the C54 TiSi2 (133) twin boundary (axes labelled so that a < b < c) was studied in LAK + Landauer transport (remark: the same calculation in r2SCAN missed its lab check on pure metals' clean boundaries), where its specific resistance equals 1.72 fΩ m², its mean reflection coefficient for electrons equals 51.9 % and its areal Landauer conductance equals 0.3015 ×10¹⁵ S/m².
Within r2SCAN+rVV10, the etch step (*Si)2(*SiF)SiF → the surface without it + SiF2(g) (SiF2 leaving, with its neighbour's F) on silicon (100)-(2×1) with a single fluorine on each dimer atom (lateral cell area of 1.18 nm²) (remark: for the first to leave a perfect terrace; other bonds change too) is found to have a zero-point energy correction to the reaction energy, products separated of -0.13 eV.
Within harmonic transition-state theory on r2SCAN+rVV10//rev-vdW-DF2, the reaction SiCH2CHCH2* → CH2CHCH2* + Si* on Si-terminated PtSi(011) (axes b < a < c) (remark: the same calculation in rev-vdW-DF2 missed its lab check on barriers) is found to have a decadic logarithm of the forward rate coefficient in s⁻¹ at 200 °C of 6.6, a decadic logarithm of the forward rate coefficient in s⁻¹ at 300 °C of 7.9, a decadic logarithm of the forward rate coefficient in s⁻¹ at 400 °C of 8.8 and a log10 k_b (s⁻¹ per site, unit coverages) at 300 °C of 7.9.
O on C's site in C [Fd-3m] (neutral, 2 unpaired electrons, 1e20 defects/cm³) was studied in HSE06 (partly with r2SCAN force constants) + T-matrix and Boltzmann transport (remark: the same calculation in r2SCAN missed its lab check; leaves out scattering by the defect's spin or reorientation; from a small supercell, whose images affect the defect strongly), where its κ_ph at T = 200 K equals 1870 W m-1 K-1, its κ_ph at T = 400 K equals 661 W m-1 K-1 and its κ_ph at T = 600 K equals 517 W m-1 K-1.
Within HSE06 at r2SCAN's lattice, Si on Hf's site next to interstitial H in monoclinic HfO2 [P21/c] (charge +1, C1 symmetry, local vibrational mode: the highest of 6, mainly a stretch of O-H) (remark: rough, as the stretch pulls hard on its neighbours) is found to have a harmonic frequency ω of 3351 cm-1.
Within r2SCAN, Co migration by the vacancy mechanism in Nb4N3 [I4/mmm] (on Nb's site, paired with a vacancy of Nb) (remark: this method missed its lab check; a lower path may be missing) is found to have a Q at fixed vacancy concentration of 3.32 eV.
Within r2SCAN+rVV10, ZrCl4 adsorbed on hydroxylated wurtzite ZnO(10-10), with 3.0 terminal OH, 3.0 bridging OH and 3.0 H2O per nm² (coverage 0.75 per nm², intact) (remark: a bond of the surface opens) is found to have an E_def(surface) of 1.08 eV, a molecular deformation energy on adsorption of 1.16 eV, an adsorbate-surface interaction energy E_int at the adsorbed geometry of -4.57 eV, a nonlocal correlation contribution to the adsorption energy (dispersion) of -0.49 eV, an adsorption-induced change in zero-point energy of 0.02 eV and a harmonic wavenumber of the highest-frequency adsorbate mode of 374 cm-1.
Cl in place of one Si atom 0.6 Å below the Co/Si-terminated CoSi(100) surface (Cl relaxes off the site) was studied in rev-vdW-DF2 (remark: this method missed its lab check on pure metals; reference state: run without spin, though it may be magnetic), where its segregation energy relative to the equivalent site 4.4 Å below the surface (negative if this site is favored) equals -3.57 eV.
Within PBE0-D3(BJ)//ωB97X-D3(BJ), the removal of one chlorine atom from an isolated SeOCl molecule to leave SeO (remark: not checked against measurements) is found to have a bond dissociation energy at 0 K of 2.37 eV.
the first transition state in the aqueous cleavage of the Si-N bond of Si(NHSiH3)3-NH2 (a cluster model of silicon nitride) by F⁻ with NH4⁺ (3 further explicit waters, etchant at 1 mol/L, its parts already together, associative path; at this point: Si-F forms) was studied in B3LYP-D4/C-PCM, where its Si(central)–N(leaving) bond length equals 1.831 Å, its magnitude of the imaginary wavenumber equals 125 cm-1, its forming Si–F bond distance equals 2.261 Å and its ∠(forming bond, bond to LG) equals 77 deg.
Within rev-vdW-DF2//r2SCAN+rVV10, the reaction MoO2Cl2 → MoO2Cl* + Cl* on hydroxylated m-ZrO2(-111) surface (4.5 bridging OH/nm²) (lateral cell area: 1.33 nm²) (remark: not checked against measurements; other bonds change too) is found to have a ΔE, separated reactants → adsorbed products of -2.14 eV.
N on O's site in bixbyite In2O3 [Ia-3] (charge +3, spin 1, about C1 symmetry) was studied in HSE06 (remark: such values missed their lab check; not corrected for spin contamination), where its spin-spin dipolar zero-field splitting parameter D equals 35413 MHz and its magnitude of the spin-spin contribution to the fine-structure parameter E equals 285 MHz.
Within HSE06, O interstitial defect in a low-density amorphous InGaZnO4 network (4.75 g cm⁻³) (at a site where it rests at charge 0 as a peroxide ion, with O bonded to Ga at 1.90 Å, In at 2.28 Å, and O bonded to Zn at 2.15 Å, In at 2.25 Å, In at 2.26 Å) (remark: a learned potential made the glass; not checked against measurements, and a related check on crystals missed; a single hole may be bound too weakly; one site in one model; includes a lasting rearrangement of the glass) is found to have an effective correlation energy U of -0.80 eV.
Within optB88-vdW//r2SCAN+rVV10, the reaction BuCCH → C6H9* + H* (by C-H scission, with the H going to the surface's N; BuCCH = 1-hexyne) on TiN(100) (clean surface) (lateral cell area: 1.16 nm²) (remark: not checked against measurements) is found to have a ΔE, separated reactants → adsorbed products of -0.20 eV.
Within ωB97X-D3(BJ), the transition state of the gas-phase ligand exchange Pt(CH3)3Cp + AlH3 → PtH(CH3)3 + AlH2Cp (step 1 of 2 on the singlet surface) is found to have a magnitude of the imaginary wavenumber of 200 cm-1 and a Hirshfeld charge of the first reactant fragment of 0.27 e.
Within B2GP-PLYP-D3(BJ)//ωB97X-D3(BJ), the gas-phase ion-pair formation e⁻ + AsH2Ph → AsHPh⁺ + H⁻ + e⁻ (remark: not checked against measurements) is found to have a thermodynamic energy threshold E_thr at 0 K of 9.88 eV.
Within rev-vdW-DF2, IrH(PF3)3 adsorbed on Ir(111) with a precoverage of 5.6 CO nm⁻² (simulation cell of 1.61 nm² in the surface plane) is found to have a shortest bond from adsorbate Ir to surface Ir of 2.63 Å, a nearest surface Ir distance from adsorbate P of 2.45 Å, a nearest surface Ir distance from adsorbate H of 1.73 Å, a r_max(Ir–P), adsorbate-internal bonds of 2.35 Å, a r_max(F–P), adsorbate-internal bonds of 1.64 Å and a r(Ir–H) within the adsorbate of 1.95 Å.
The N_{i}–F_{C} pair in 4H-carborundum [P63mc] (4H polytype, charge +1, spin 1/2, on the hexagonal site of C, about Cs symmetry, nucleus: F with 1 Si at 1.62 Å, part of the defect, 1.96 Å from the atom with the most spin) was studied in r2SCAN on HSE06 geometries (remark: a lower, rearranged state exists; in a test radical the isotropic part was over 25% off the all-electron value), where its isotropic part of the fluorine-19 hyperfine coupling equals 537 MHz and its anisotropic ¹⁹F hyperfine constant b (A∥ = a + 2b) equals 171 MHz.
Ti-doped tetragonal HfO2 (P42/nmc) with 9.38% of the cation sites substituted (zero external stress, random alloy modelled by one Hf29Ti3O64 SQS) was studied in HSE06 (remark: not checked against measurements; the tetragonal cell is distorted, and is tetragonal only on average), where its calculated E_gap (counting any defect levels) equals 5.19 eV.
Within r2SCAN+rVV10, the etch step (*O)3Si(OH) + HF(g) + HF(g) → (*O)2SiF(OH) + *OH + HF(g) (HF breaking the Si-O back bond, with a second HF as the proton's relay) on a-SiO2 with a free-OH surface coverage of 1.4 groups/nm² (reaction site: Si, initial bonds to O: 1.62, 1.64, 1.64 and 1.66 Å, bond broken: 1.66 Å, cell area: 1.45 nm²) (remark: one patch of a glass that a learned potential made; one site of one small amorphous model; the surface is metastable, as it has a lower form) is found to have a vacuum-referenced highest occupied eigenvalue of the slab prior to the step of -8.00 eV and a vacuum-referenced lowest unoccupied eigenvalue of the slab prior to the step of -2.21 eV.
A Zn atom (bonded to 4 O at 1.94 to 2.00 Å) in a-GaZnO (Ga:Zn = 1:2) (undefected host, quenched structure no. 1) was studied in r2SCAN with semicore states (remark: such values missed their lab check; a learned potential made the glass), where its ⁶⁷Zn NMR quadrupolar coupling parameter C_Q equals 16.1 MHz.
O2 on the (110) surface of tungsten was studied in detailed balance with unit sticking on optB88-vdW//rev-vdW-DF2 (remark: the same calculation in rev-vdW-DF2 missed its lab check on binding energies; some starts fell apart, so it may be short-lived), where its log10 of the rate constant for desorption in s⁻¹ at 200 °C equals -1.2, its log10 of the rate constant for desorption in s⁻¹ at 300 °C equals 1.7 and its log10 of the rate constant for desorption in s⁻¹ at 400 °C equals 3.7.
An In atom (bonded to 5 O at 2.03 to 2.22 Å) in non-crystalline In–Ga–Zn oxide with [In]:[Ga]:[Zn] = 2:1:1 (undefected host, quenched structure no. 1) was studied in r2SCAN with semicore states (remark: such values missed their lab check, which had only other elements; a learned potential made the glass), where its ¹¹⁵In nuclear quadrupole coupling constant (C_Q) equals -204 MHz.
Within PBEsol, Al randomly substituted for Sc in ScAl [Pm-3m] (12% of Sc sites, equivalent to 6.1 per 100 total lattice sites) (remark: many defects may have changed form on relaxing; a cell changed shape, which a film might not allow) is found to have a density of 3.12 g/cm3 and a volumetric strain with respect to the ideal crystal with an equal number of sites (error bar of at least 0.5 percentage points) of -1.3 %.
Within r2SCAN, an O atom (bonded to 3 In and 1 Zn; 3.87 Å from the defect) at interstitial H (charge -1; as H on metal; nearest metals In at 1.8 Å, Ga at 2.4 Å, Zn at 2.6 Å, Zn at 2.7 Å and Ga at 3.3 Å) in non-crystalline In–Ga–Zn oxide with [In]:[Ga]:[Zn] = 1:1:4 (remark: not checked against measurements; a learned potential made the glass; usually not the lowest form at this charge; without the cell's charged background, about 0.2 eV higher per unit of positive charge; with the core hole its sign may differ) is found to have an initial-state oxygen 1s core-electron binding energy minus its mean value in the film without defects of 0.05 eV and an O 1s binding energy shift without final-state effects, relative to the same atom in the absence of the defect of 0.03 eV.
Within r2SCAN, an ordered alloy with aluminum at a site fraction x = 1/8 on the gallium sublattice of gallium mononitride [P63mc] (wurtzite, charge-neutral Ga7AlN8 supercell, space group P3m1, (10-10)[-12-10] shear, other stress components relaxed) is found to have a strain normal to the shear plane at 1.4% shear strain of 0.0 %, a strain normal to the shear plane at 3.5% shear strain of 0.1 %, a strain normal to the shear plane at 7% shear strain of 0.4 %, a strain normal to the shear plane at 10.5% shear strain of 0.8 %, a strain normal to the shear plane at 14% shear strain of 1.3 % and a strain normal to the shear plane at 17.5% shear strain of 1.9 %.
Within r2SCAN+rVV10, the reaction O-H* + Mo(MeCp)(CO)2(NO) → O-Mo(CO)2(NO)* + MeCpH (Mo(MeCp)(CO)2(NO) = dicarbonyl(methylcyclopentadienyl)(nitrosyl)molybdenum) at a full inhibitor layer of bis(dimethylamino)dimethylsilane (bound by SiMe2(NMe2)2 + H* → SiC4H12N* + C2H7N; 1.8 per nm²), less one molecule per cell, on amorphous Al2O3 with 7.2 OH per 100 Å² of surface (lateral cell area: 1.11 nm²) (remark: one patch of a glass that a learned potential made; the slab has a lower form) is found to have a Bader atomic charge of the O atom taking part in the reaction, at the transition state of -1.38 e, a Bader atomic charge of the H atom taking part in the reaction, at the transition state of 0.33 e, a Bader atomic charge of the Mo atom taking part in the reaction, at the transition state of 1.77 e and a Bader atomic charge of the C atom taking part in the reaction, at the transition state of -0.15 e.
Within rev-vdW-DF2//r2SCAN+rVV10, WOCl4 adsorbed on the clean, buckled-dimer Ge(100)-p(2×2) surface (coverage 0.78 per nm², reacted: split into WOCl3 (on Ge) and Cl (on Ge), 1 W-Cl bond opened) (remark: the same calculation in r2SCAN+rVV10 missed its lab check; other products may be lower) is found to have a reaction energy for chemisorption from the gas, with reaction at the surface (negative = exothermic) of -2.02 eV.
the reaction CHNH* → CH* + NH* on Al/Rh-terminated RhAl(110) was studied in r2SCAN+rVV10//rev-vdW-DF2 (remark: the same calculation in rev-vdW-DF2 missed its lab check), where its E_TS − E_IS, with the adsorbed reactant as initial state equals 1.48 eV.
gaseous GaMe2(CH2Ph) (name: (benzyl)dimethylgallium) was studied in PBE0-D3(BJ)//ωB97X-D3(BJ), where its vertical ionization potential equals 7.84 eV.
HF2⁻-mediated Si–O bond scission in [SiF3–OB(OH)3]⁻ (borosilicate glass cluster model) in water (plus 3 explicit H2O, etchant conc. 1 M, proceeding associatively) was studied in PBE0-D3(BJ)/SMD//B3LYP-D4 (remark: this method missed its lab check; continuum solvation is poor at so high a charge), where its Gibbs free energy of the reactant complex relative to the separated reactants at 25 °C equals 28.9 kJ/mol, its G(TS1) − G(separated reactants) for Si–F formation at 25 °C equals 38.7 kJ/mol, its ΔG of the first intermediate (adduct) vs. separated reactants at 25 °C equals -2.3 kJ/mol, its free energy of the Si–O bond-forming/H-transfer transition state TS2 at 25 °C relative to the reactants at infinite separation equals 29.1 kJ/mol, its G(INT2, adduct) − G(separated reactants) at 25 °C equals 4.5 kJ/mol and its ΔG‡ for H transfer via TS3 measured from the separated reactants at 25 °C equals 1.4 kJ/mol.
solid C10H30O3Si7 (SMILES C[Si]12O[Si]3(C)[Si](C)(C)[Si](C)(O1)[Si](C)(C)[Si](C)(O2)[Si]3(C)C) (molecular crystal, space group C2/m, 2 formula units per primitive cell) was studied in rev-vdW-DF2, where its mean distance between bonded silicon and oxygen atoms equals 1.673 Å, its mean distance between bonded silicon and carbon atoms equals 1.889 Å, its mean Si-Si bond length equals 2.377 Å, its intermolecular d_min(H···H) equals 1.94 Å, its shortest intermolecular C···H distance equals 2.73 Å and its shortest intermolecular Si···H distance equals 3.19 Å.